Simulation summary

Cs2Ni3Se4 [Fmmm] by PBE => ΔHf -0.66 eV/atom
Tl2Pb5Bi2Te10 [R-3m], (0001) surface by r2SCAN => surface energy γ 0.05 J/m²
LuSeF [Cmcm] by r2SCAN+rVV10 => volume per atom 20.1 Å^3/atom
Pb2HgO2Cl2 [C2/m] by r2SCAN => electron effective mass m* 0.52 m_e